C7BrF4N in Pna21, at 2 GPa; r²SCAN+D3(BJ); hole eff. mass (directional harmonic avg.) 2.368 m_0
A15 PdV3, +3.6% shear strain between [110] and [001]; BEEF-vdW; density of states within about 0.2 eV of the Fermi energy 1.626 states/eV per atom